At the AM05 level, Pb$_{2}$ZnSe$_{2}$Te in I$\bar{4}$m2 shows a V/N of 34.6 Å3/atom.

At the r²SCAN level, TiTcNiAl in F$\bar{4}$3m shows a V/N of 13.4 Å3/atom.

According to GGA-PBEsol, LaSH in P$\bar{6}$m2 has a heat of formation of -1.63 eV/atom.

At the rSCAN level, Mg$_{5}$S$_{3}$Se$_{2}$ in Cm (remark: doubtful: it includes the strain energy of another functional's geometry) shows a heat of formation of -1.58 eV/atom.

According to r²SCAN, EuCo4P3 in P4/mmm (remark: without LO-TO splitting) has an ω$_{max}$(Γ) of 427 cm⁻¹.

According to LDA, Sn$_{2}$S$_{3}$Te in P3m1 (-1.5% [1$\bar{1}$00] uniaxial strain) has an electronic DOS in a window of about ±0.2 eV centered on the Fermi energy of 0.271 states/eV per atom.

According to r²SCAN, PuIn$_{3}$ in P4/mmm ((001) plane strained biaxially by +2.4%) (remark: not the ground state) has a net spin moment of 0.00 μB/atom.

According to r²SCAN, MgIr$_{2}$Pb$_{2}$ in Pmmn (at the lattice parameters of MgIr$_{2}$Sn$_{2}$) has an electronic DOS in a window of about ±0.2 eV centered on the Fermi energy of 0.392 states/eV per atom.

At the LDA level, VSi$_{4}$ in Im$\bar{3}$m shows a V/N of 15.4 Å3/atom.

At the PBEsol+DMFT level, Y$_{2}$Ni$_{3}$MnGe$_{4}$ in P$\bar{4}$m2 ((001) plane strained biaxially by -2.4%) shows a highest long-lived on-site d-electron moment in the paramagnetic (PM) phase of 2.892 μ_B and a largest instantaneous d-shell magnetic moment of 3.219 μ_B.

At the PBEsol+DMFT level, ScMnSi in Pnma shows a calculated bandgap of 0.00 eV.

According to PET-OMat-S (machine-learned potential), Li$_{3}$NbS$_{2}$Se$_{2}$ in Cmm2 ((100) plane strained biaxially by -0.8%) has a V/N of 29.3 Å3/atom.

According to HSE06+D3, TiSeS$_{4}$ in P2/m has a calculated bandgap of 1.01 eV.

At the r2SCAN+rVV10 level, Pb$_{2}$VMo$_{2}$Se$_{10}$ in P$\bar{3}$m1 (at the lattice parameters of Sn$_{2}$VMo$_{2}$Se$_{10}$) shows a net spin moment of 0.11 μB/atom.

At the r²SCAN level, Cr$_{4}$AuGeC$_{2}$ in P$\bar{6}$m2 shows a V/N of 11.3 Å3/atom.

According to GGA-PBEsol, SrLaInO4 in I4mm has a V/N of 15.1 Å3/atom.

According to PET-MAD-S 1.6 (machine-learned potential), Sc$_{6}$Bi$_{4}$SeS in C2 has a heat of formation of -1.19 eV/atom.

According to mBEEF, CaLa2Zn6 in P6/mmm has an electronic DOS in a window of about ±0.2 eV centered on the Fermi energy of 0.732 states/eV per atom.

According to HSE06, LiCuAl$_{2}$Se$_{2}$S$_{2}$ in C2 has a V/N of 20.6 Å3/atom.

At the PET-OMat-S (machine-learned potential) level, TiMnFe$_{4}$ in F$\bar{4}$3m shows a heat of formation of -0.11 eV/atom.

At the GGA-PBEsol level, Rh$_{7}$Al in Fm$\bar{3}$m (remark: without LO-TO splitting) shows an ω$_{max}$(Γ) of 288 cm⁻¹.

According to PBEsol+SOC, Na$_{2}$Cd$_{2}$GeSn in P$\bar{6}$m2 has a lowest optical phonon frequency at Γ (imaginary shown as negative) of -40.19 cm⁻¹.

At the r2SCAN+D3(BJ) level, ErSeI in Pmmn (remark: not the ground state) shows a V/N of 34.5 Å3/atom.

At the TM level, MgHgZn2O4 in I-42m (remark: doubtful: it includes the strain energy of another functional's geometry) shows a heat of formation of -1.43 eV/atom.

At the LDA level, In$_{5}$Sn$_{2}$ in C2/m shows a calculated bandgap of 0.00 eV.

According to MACE-MPA-0 (machine-learned potential), NbIr2Ru in Cmcm has a V/N of 15.0 Å3/atom.

At the r²SCAN level, Nb$_{2}$Ru in I4/mmm shows a calculated bandgap of 0.00 eV.

According to HLE17, MgCdSeTe in R3m ((10$\bar{1}$0) plane strained biaxially by -1%) has a calculated minimum direct band gap of 1.831 eV.

According to PET-OMAD-S (machine-learned potential), Pb$_{4}$SnSe$_{4}$Te in R3m has a heat of formation of -0.48 eV/atom.

At the PET-MAD-S 1.6 (machine-learned potential) level, GaB$_{4}$N$_{3}$P$_{2}$ in R3m shows a lowest optical phonon frequency at Γ (imaginary shown as negative) of 131.2 cm⁻¹.

At the GGA-PBEsol level, SrAg$_{2}$GeS$_{4}$ in Pmn2$_{1}$ shows a heat of formation of -0.72 eV/atom.

According to GGA-PBEsol, MgZn$_{5}$S$_{4}$Te$_{2}$ in R3 has a lowest optical phonon frequency at Γ (imaginary shown as negative) of 58.03 cm⁻¹, a direction-averaged optical dielectric constant of 6.609 and a long-wavelength index of refraction (isotropic average) of 2.571.